Computed values

solid Ga2(C7H10F6NO2)2(Me)4 (C7H10F6NO2 has SMILES COCCNCC([O-])(C(F)(F)F)C(F)(F)F), molecular crystal, space group P21/c, 2 formula units per primitive cell, hypothetical packing copied from the In analogue
functional: rev-vdW-DF2
remark: the molecule's bonds changed as the crystal relaxed, so its structure may be wrong
mean distance between bonded gallium and oxygen atoms: 2.501 Å
mean distance between bonded gallium and carbon atoms: 1.967 Å
mean distance between bonded gallium and nitrogen atoms: 2.157 Å
min. intermol. C-H dist.: 2.54 Å
min. intermol. O-H dist.: 2.42 Å
min. intermol. F-H dist.: 2.47 Å